Task: estimate the rev-vdW-DF2 result for the band of the torsion of OH bonded to Si (one mode per cell) at the reacting site after the step O-H* + HfI4 → O-HfI3* + HI on α-cristobalite SiO2(101) with 4.9 single silanols per nm² (1.6 nm² cell) (remark: such values missed their lab check in r2SCAN+rVV10; the product may have lower forms).
Answer: harmonic frequency ω 449 1/cm